According to r²SCAN, sodium diselenide (NaSe) [P-6m2] has a ρ_calc of 3.26 g cm⁻³, a decomposition energy ΔE_d (compound minus competing phases) of 25 meV/atom and a crystal binding energy relative to isolated atoms of 2.77 eV atom⁻¹. In the lab, NaSe (Li2O2 type, P63/mmc) shows a density of 3.35 g/cm³.
At the r²SCAN level, Ni3AuAs2Se2 [P-3m1] shows a ρ_calc of 8.76 g cm⁻³, a decomposition energy ΔE_d (compound minus competing phases) of 134 meV/atom, a crystal binding energy relative to isolated atoms of 3.67 eV atom⁻¹ and a DOS(E_F) of 0.47 per eV per atom.
At the r²SCAN level, Ca2NbWO6 [P21/c] shows a ρ_calc of 6.22 g cm⁻³ and a crystal binding energy relative to isolated atoms of 6.37 eV atom⁻¹.
At the GGA-PBE level, CdRhSm2 [Fm-3m] shows a ρ_calc of 8.82 g cm⁻³ and a DOS(E_F) of 0.72 per eV per atom.
At the r²SCAN level, BiPtPr [F-43m] shows a ρ_calc of 11.15 g cm⁻³, a decomposition energy ΔE_d (compound minus competing phases) of -111 meV/atom and a DOS(E_F) of 0.01 per eV per atom.
At the r²SCAN level, Al3ZrC3 [P-6m2] shows a ρ_calc of 4.23 g cm⁻³, a decomposition energy ΔE_d (compound minus competing phases) of 39 meV/atom, a crystal binding energy relative to isolated atoms of 6.04 eV atom⁻¹ and a DOS(E_F) of 0.16 per eV per atom.
According to r2SCAN+D3, PH2Cl3 [R-3] has a ρ_calc of 1.91 g cm⁻³.
According to r²SCAN, sodium permanganate (NaMnO4) [I41/a] (no spin) has a ρ_calc of 3.05 g cm⁻³ and a crystal binding energy relative to isolated atoms of 4.08 eV atom⁻¹.
According to r²SCAN, IrLaSe3 [Pnma] has a ρ_calc of 8.37 g cm⁻³ and a crystal binding energy relative to isolated atoms of 4.94 eV atom⁻¹.
According to r²SCAN, Tl2OsFeSc4 [P4/mmm] has a ρ_calc of 8.80 g cm⁻³, a decomposition energy ΔE_d (compound minus competing phases) of 57 meV/atom, a crystal binding energy relative to isolated atoms of 4.47 eV atom⁻¹ and a DOS(E_F) of 0.50 per eV per atom.
According to r2SCAN+rVV10, niobium dioxide bromide (NbO2Br) [Pnma] has a ρ_calc of 4.91 g cm⁻³, a decomposition energy ΔE_d (compound minus competing phases) of -11 meV/atom and a crystal binding energy relative to isolated atoms of 5.86 eV atom⁻¹.
According to r²SCAN, Cr5KSe8 [P2/m] has a ρ_calc of 4.87 g cm⁻³, a decomposition energy ΔE_d (compound minus competing phases) of 22 meV/atom and a crystal binding energy relative to isolated atoms of 3.68 eV atom⁻¹.
At the r²SCAN level, LuCeBa2O6 [Pm] shows a ρ_calc of 6.69 g cm⁻³, a decomposition energy ΔE_d (compound minus competing phases) of 70 meV/atom and a crystal binding energy relative to isolated atoms of 6.15 eV atom⁻¹.
According to r2SCAN+rVV10, NdTlSe2 [R-3m] has a ρ_calc of 6.90 g cm⁻³ and a decomposition energy ΔE_d (compound minus competing phases) of -29 meV/atom.
At the r²SCAN level, ZnCuMn6C2 [Fm-3m] shows a ρ_calc of 6.46 g cm⁻³, a crystal binding energy relative to isolated atoms of 4.07 eV atom⁻¹ and a DOS(E_F) of 0.307 per eV per atom.
At the r2SCAN+U level, Ru2MnBa3O9 [P-3m1] shows a ρ_calc of 6.70 g cm⁻³.
According to rev-vdW-DF2, hafnium silicon telluride (HfSiTe) [P4/nmm] has a ρ_calc of 8.43 g cm⁻³, a decomposition energy ΔE_d (compound minus competing phases) of -29 meV/atom and a DOS(E_F) of 0.22 per eV per atom. In the lab, HfSiTe (P4/nmm) shows a density of 8.47 g/cm³ (calculated from lattice parameters).
At the r²SCAN level, Ru2Mn [Pnma] shows a ρ_calc of 10.60 g cm⁻³, a decomposition energy ΔE_d (compound minus competing phases) of 67 meV/atom, a crystal binding energy relative to isolated atoms of 5.29 eV atom⁻¹ and a DOS(E_F) of 0.98 per eV per atom.
According to r2SCAN+U, CaNiO3 [Pnma] (no spin) has a ρ_calc of 4.84 g cm⁻³.
At the r²SCAN level, CuTmGe [P63mc] shows a ρ_calc of 9.40 g cm⁻³, a decomposition energy ΔE_d (compound minus competing phases) of -62 meV/atom and a DOS(E_F) of 0.11 per eV per atom.
At the GGA-PBE level, Ni8Nb [I4/mmm] shows a ρ_calc of 9.00 g cm⁻³, a decomposition energy ΔE_d (compound minus competing phases) of 2 meV/atom, a crystal binding energy relative to isolated atoms of 5.14 eV atom⁻¹ and a DOS(E_F) of 1.29 per eV per atom.
According to GGA-PBE, BaRu2Sb2 [I4/mmm] has a ρ_calc of 7.81 g cm⁻³, a decomposition energy ΔE_d (compound minus competing phases) of 52 meV/atom, a crystal binding energy relative to isolated atoms of 4.58 eV atom⁻¹ and a DOS(E_F) of 0.36 per eV per atom.
According to r²SCAN, lithium tungsten oxide-IV [C2/c] has a ρ_calc of 6.19 g cm⁻³, a decomposition energy ΔE_d (compound minus competing phases) of 26 meV/atom and a crystal binding energy relative to isolated atoms of 5.61 eV atom⁻¹.
According to GGA-PBE, tetragonal YNbO4 [I41/a] has a ρ_calc of 5.37 g cm⁻³, a decomposition energy ΔE_d (compound minus competing phases) of -87 meV/atom and a crystal binding energy relative to isolated atoms of 7.11 eV atom⁻¹. Experiment gives it a density of 5.7 g/cm³ (fergusonite, tetragonal, natural mineral).
At the r²SCAN level, ZnCo2Zr [Fm-3m] shows a ρ_calc of 8.19 g cm⁻³, a decomposition energy ΔE_d (compound minus competing phases) of 34 meV/atom, a crystal binding energy relative to isolated atoms of 4.38 eV atom⁻¹ and a DOS(E_F) of 0.42 per eV per atom.
At the r²SCAN level, PtBS [P21/c] shows a ρ_calc of 9.73 g cm⁻³ and a crystal binding energy relative to isolated atoms of 5.27 eV atom⁻¹.
At the r²SCAN level, GaLiSiTe4 [I-4] shows a ρ_calc of 4.70 g cm⁻³, a decomposition energy ΔE_d (compound minus competing phases) of 47 meV/atom and a crystal binding energy relative to isolated atoms of 3.02 eV atom⁻¹.
According to r2SCAN+rVV10, GaInS2 [R3m] has a ρ_calc of 4.33 g cm⁻³ and a crystal binding energy relative to isolated atoms of 3.65 eV atom⁻¹.
At the r²SCAN level, Pt5FeMn4 [P4/mmm] shows a ρ_calc of 14.27 g cm⁻³, a decomposition energy ΔE_d (compound minus competing phases) of 8 meV/atom, a crystal binding energy relative to isolated atoms of 5.27 eV atom⁻¹ and a DOS(E_F) of 0.30 per eV per atom.
At the r²SCAN level, IrZn [R-3m] shows a ρ_calc of 15.28 g cm⁻³, a crystal binding energy relative to isolated atoms of 4.38 eV atom⁻¹ and a DOS(E_F) of 0.72 per eV per atom.
According to r²SCAN, Ti3Te [I-4] has a ρ_calc of 6.13 g cm⁻³, a decomposition energy ΔE_d (compound minus competing phases) of 11 meV/atom, a crystal binding energy relative to isolated atoms of 4.50 eV atom⁻¹ and a DOS(E_F) of 0.71 per eV per atom.
At the r²SCAN level, Nb2Li4O5 [Pmm2] shows a ρ_calc of 4.27 g cm⁻³, a decomposition energy ΔE_d (compound minus competing phases) of 107 meV/atom and a crystal binding energy relative to isolated atoms of 5.36 eV atom⁻¹.